According to PBEsol on HSE06 geometries, the tungsten-barium pair (W_Hf–Ba_Hf) in monoclinic hafnium oxide (charge -1, spin 1/2, about C1 symmetry, nucleus: O with 1 W at 2.11 Å and 3 Hf at 2.20 to 2.30 Å, 2.11 Å from the atom with the most spin) has an isotropic part of the ¹⁷O hyperfine tensor of -1.97 MHz, a uniaxial hyperfine constant b of the oxygen-17 nucleus (A∥ = a + 2b) of -5.58 MHz and a Voronoi spin population of the atom of 0.050 electrons.

According to B3LYP-D4/C-PCM, the first transition state in the aqueous cleavage of the Ge-O bond of Ge(OH)3-OH by HF (3 further explicit waters, etchant at 1 mol/L, associative path; at this point: Ge-F forms and 2 H transfers) has a forming bond–leaving group bond angle of 79 °.

According to DFT-LDA, the perovskite phase of GdScO3 ((110) film at -2% biaxial strain, space group Pnma, pseudocubic axes a ≤ b, single domain at 0 K and fixed strain) (remark: not checked against measurements) has a ΔD/(ε_0 ΔE) normal to the film between E = ±1 MV/cm of 21.6, a change in out-of-plane polarization from 0 to 1 MV/cm of 1.82 μC/cm2 and a stored energy density U (E = 1 MV/cm, out of plane) of 0.91 J/cm³.

At the r²SCAN on HSE06 geometries level, Al on B's site next to O on N's site in h-BN (P63/mmc) (at the measured lattice, charge 0, spin 1/2, about Cs symmetry, nucleus: B with 3 N at 1.44 to 1.45 Å, 2.56 Å from the atom with the most spin, mean of 2 alike) (remark: in a test radical the isotropic part was over 25% off the all-electron value) shows a ¹¹B Fermi contact term A_iso of 0.24 MHz and a b(¹¹B) (A∥ = a + 2b) of -1.22 MHz.